{"compound": "W3VS6Se2", "space_group": "P3m1", "method": "rVV10", "near-Fermi-level density of states (DOS, window half-width ≈ 0.4 eV) [states/eV per atom]": 0.145, "spin polarization near E_F [%]": -27.61, "largest atomic spin magnetic moment [μB]": 0.805}
{"compound": "ThCr2Si2-type NpCo₂Si₂", "method": "PBEsol", "near-Fermi-level density of states (DOS, window half-width ≈ 0.4 eV) [states/eV per atom]": 1.636, "largest atomic spin magnetic moment [μB]": 3.281}
{"compound": "triclinic ScNb₂O₆", "space_group": "No. 2", "method": "r2SCAN", "near-Fermi-level density of states (DOS, window half-width ≈ 0.4 eV) [states/eV per atom]": 0.387, "relative energy E_rel (reference: P21/c ordering) [meV atom⁻¹]": 8.076}
{"compound": "tetragonal Mg₂Pt₉Ni", "space_group": "No. 123", "method": "PBEsol", "near-Fermi-level density of states (DOS, window half-width ≈ 0.4 eV) [states/eV per atom]": 0.965, "Voigt–Reuss–Hill shear modulus [GPa]": 93.39, "Hill Young's modulus E_H [GPa]": 247.0, "elastic stiffness coefficient c11 [GPa]": 313.9, "elastic stiffness coefficient c12 [GPa]": 191.8, "elastic stiffness coefficient c13 [GPa]": 188.3}
{"compound": "tetragonal SrMgCoGa₂", "space_group": "No. 123", "system": "spins alternating (001) planes", "method": "r2SCAN", "remark": "doubtful: the average over energy may be far from the value at the Fermi level itself, and can even change the other way", "near-Fermi-level density of states (DOS, window half-width ≈ 0.4 eV) [states/eV per atom]": 0.503}
{"compound": "NbMnAl", "space_group": "P63/mmc", "system": "no spin", "method": "rev-vdW-DF2", "near-Fermi-level density of states (DOS, window half-width ≈ 0.4 eV) [states/eV per atom]": 1.440}
{"compound": "trigonal HfMn₃Ga₈", "space_group": "No. 156", "system": "at 6 GPa", "method": "PBEsol", "near-Fermi-level density of states (DOS, window half-width ≈ 0.4 eV) [states/eV per atom]": 0.443, "spin polarization near E_F [%]": 7.61, "largest atomic spin magnetic moment [μB]": 3.080}
{"compound": "MnFePtNi", "space_group": "Pmmm", "method": "r2SCAN", "near-Fermi-level density of states (DOS, window half-width ≈ 0.4 eV) [states/eV per atom]": 0.625, "largest atomic spin magnetic moment [μB]": 3.644}
{"compound": "cubic Sc₄NiPt₃Cu₄Sn₄", "space_group": "No. 215", "method": "LDA", "near-Fermi-level density of states (DOS, window half-width ≈ 0.4 eV) [states/eV per atom]": 0.381}
{"compound": "hexagonal RbFeI₃", "space_group": "No. 194", "system": "spins 90° spiral", "method": "LDA", "near-Fermi-level density of states (DOS, window half-width ≈ 0.4 eV) [states/eV per atom]": 0.743, "largest atomic spin magnetic moment [μB]": 3.283, "energy relative to the FM-initialized state [meV per Fe atom]": 6.878}
{"compound": "rhombohedral Cu₇S₅SeTe", "space_group": "No. 160", "system": "at 3 GPa", "method": "WC", "near-Fermi-level density of states (DOS, window half-width ≈ 0.4 eV) [states/eV per atom]": 0.721}
{"compound": "TiNiPt2AlGa", "space_group": "Pmm2", "system": "Pmm2 order with 100% unlike pairs", "method": "PBEsol", "near-Fermi-level density of states (DOS, window half-width ≈ 0.4 eV) [states/eV per atom]": 0.657, "total energy with respect to the Pmm2 configuration with 0% unlike-atom pairs [meV atom⁻¹]": -7.220}
{"compound": "CoB2O4", "space_group": "C2/c", "system": "spins up-down-up-down", "method": "N12", "near-Fermi-level density of states (DOS, window half-width ≈ 0.4 eV) [states/eV per atom]": 0.528, "largest atomic spin magnetic moment [μB]": 2.363, "energy referenced to the solution from a parallel initial spin alignment [meV per Co atom]": 367.1}
{"compound": "monoclinic Sc₆Bi₂SbTe₃", "space_group": "No. 12", "method": "r2SCAN+SOC", "near-Fermi-level density of states (DOS, window half-width ≈ 0.4 eV) [states/eV per atom]": 0.580}
{"compound": "TiCrMo2C2N2", "space_group": "P-3m1", "method": "PBEsol", "near-Fermi-level density of states (DOS, window half-width ≈ 0.4 eV) [states/eV per atom]": 0.459, "spin polarization near E_F [%]": -1.34, "largest atomic spin magnetic moment [μB]": 0.277}
{"compound": "cubic Pd₃In₇", "space_group": "No. 229", "system": "-1.2% uniaxial strain along [001]", "method": "TM", "remark": "doubtful", "near-Fermi-level density of states (DOS, window half-width ≈ 0.4 eV) [states/eV per atom]": 0.291}
{"compound": "monoclinic MgWSe₄", "space_group": "No. 13", "method": "r2SCAN", "near-Fermi-level density of states (DOS, window half-width ≈ 0.4 eV) [states/eV per atom]": 0.220}
{"compound": "tetragonal BaCaCuZn₄Ge₃", "space_group": "No. 115", "system": "-3% biaxial strain in the (001) plane", "method": "r2SCAN", "near-Fermi-level density of states (DOS, window half-width ≈ 0.4 eV) [states/eV per atom]": 0.274, "total energy per atom referenced to zero strain [meV atom⁻¹]": 11.72, "mean in-plane stress σ_∥ (positive = tensile) [GPa]": -3.563}
{"compound": "tetragonal Ti₃Ru₂Ir", "space_group": "No. 139", "system": "+2.4% biaxial strain in the (001) plane", "method": "LDA", "near-Fermi-level density of states (DOS, window half-width ≈ 0.4 eV) [states/eV per atom]": 0.911}
{"compound": "trigonal Fe₆SiC₂F₆", "space_group": "No. 162", "method": "r2SCAN+rVV10", "near-Fermi-level density of states (DOS, window half-width ≈ 0.4 eV) [states/eV per atom]": 0.451, "spin polarization near E_F [%]": -38.76, "largest atomic spin magnetic moment [μB]": 3.247}
{"compound": "trigonal Re₂Pt₂Se₅Te₃", "space_group": "No. 156", "method": "r2SCAN+rVV10", "near-Fermi-level density of states (DOS, window half-width ≈ 0.4 eV) [states/eV per atom]": 0.379, "spin polarization near E_F [%]": -3.38}
{"compound": "monoclinic Al₃P₂As", "space_group": "No. 15", "method": "HSE06", "near-Fermi-level density of states (DOS, window half-width ≈ 0.4 eV) [states/eV per atom]": 0.264}
{"compound": "Ni7LiCu4", "space_group": "Pmm2", "method": "rVV10", "near-Fermi-level density of states (DOS, window half-width ≈ 0.4 eV) [states/eV per atom]": 1.130, "spin polarization near E_F [%]": -31.88, "largest atomic spin magnetic moment [μB]": 0.404}
{"compound": "orthorhombic V₁₁Cu", "space_group": "No. 71", "method": "N12", "remark": "doubtful: the average over energy may be far from the value at the Fermi level itself, and can even change the other way", "near-Fermi-level density of states (DOS, window half-width ≈ 0.4 eV) [states/eV per atom]": 1.343}